orthorhombic dicalcium germanide | HSE06 hybrid DFT | calculated band gap: 0.7 eV